| Crystal | Case | Functional | Remark | Result |
|---|---|---|---|---|
| α-cristobalite SiO2(101) surface with 4.9 single silanol groups per nm² | C atom (in C3H8O3V; bonded to H, O and 2 C) of the adsorbed product of the step O-VO(OiPr)2* + H2O → O-VO(OH)(OiPr)* + iPrOH (earlier: VO(OiPr)3 binds at O-H and loses OiPr as iPrOH), 0.61 nm⁻² coverage | HSE06 ΔSCF on r2SCAN+rVV10 geometries | its lab check passed, but had no case like this; the product may have lower forms | C 1s BE (vs. E_vac of the adsorbate-free surface, one-point calibration to experiment) 292.25 eV |
| Si(100)-(2×1) with every dimer capped by one OH and one H, the OH groups aligned on one side of the row | C atom (in C4H12NSi; bonded to 2 H, N and C; one of 2 alike) of the adsorbed product of the step O-H* + SiH2(NEt2)2 → O-SiH2(NEt2)* + HNEt2, 0.85 nm⁻² coverage | r2SCAN ΔSCF on r2SCAN+rVV10 geometries | its lab check passed, but had no case like this; the surface is metastable, as it has a lower form; the product may have lower forms | C 1s BE (vs. E_vac of the adsorbate-free surface, one-point calibration to experiment) 290.60 eV |
| Ru(0001), with a full layer of H in fcc hollows | C atom (in C16H40N4Ta, which has no bond to the surface; bonded to 3 H and C; one of 9 alike) of reacted Ta(NtBu)(NEt2)3 (turned into C16H40N4Ta (with H from the slab, with no bond to the surface)), coverage 0.63 per nm² | PBEsol ΔSCF on r2SCAN+rVV10 geometries | its lab check passed, but had no case like this; other products may be lower; the hole is probably overscreened in this small cell | C 1s binding energy (referenced to the Fermi level, calibrated to one measured line) 285.37 eV |
| clean amorphous HfO2 surface | C atom (in C2H3O2; bonded to 2 O and C) of reacted acetic acid (split into C2H3O2 (on Hf) and H (on O)), 0.84 nm⁻² coverage | PBEsol ΔSCF on r2SCAN+rVV10 geometries | its lab check passed, but had no case like this; one small patch, and a learned potential made the glass; other products may be lower; less sure, as electrons probably drifted into a level that the hole pulls down | C 1s BE (vs. E_vac of the adsorbate-free surface, one-point calibration to experiment) 293.82 eV |